DFT results

ωB97M-V//r2SCAN+rVV10 gives the reaction O-H* + SiH3Me → O-SiH2Me* + H2 (SiH3Me = methylsilane) on methylated a-SiO2 representing SiOCH, with surface densities of 2.8 nm⁻² for Si-CH3 and 1.4 nm⁻² for OH (cell footprint 1.45 nm²) (remark: not checked against measurements; one patch of a glass that a learned potential made; the slab may have a lower form) a ΔE, separated reactants → adsorbed products of -1.23 eV, a ΔE, separated reactants → separated products of -1.18 eV and a ΔE_des (gaseous product) of 0.06 eV.

rev-vdW-DF2 predicts that the reaction Ru(C2H4)Cp(CO)2* → RuCp(CO)2* + C2H4* on Ru(0001) (remark: this method puts whole depositions too far uphill) has a ΔE_rxn (species adsorbed separately) of -0.07 eV.

RPBE//rev-vdW-DF2 gives H abstraction from CH3OH* to give CH2OH* and H* on Mo(110) bearing 1.7 PhEt per nm² (1.75 nm² cell, PhEt: ethylbenzene) (remark: not checked against measurements; the search may have missed a lower arrangement of the layer) a ΔE_rxn (species adsorbed separately) of -0.34 eV.

optB88-vdW//r2SCAN+rVV10 gives the reaction [C5HF6O2]* + Hf(NMe2)4 → NMe2* + [C5HF6O2]Hf(NMe2)3* (Hf(NMe2)4 = tetrakis(dimethylamido)hafnium) at a full inhibitor layer of hexafluoroacetylacetone (enol) (bound by Hhfac → C5HO2F6* + ½ H2; 2.7 per nm²) on bare Cu(111) (1.48 nm² cell) (remark: not checked against measurements; a surface atom is drawn up, over an unknown barrier) a ΔE, separated reactants → adsorbed products of -0.27 eV.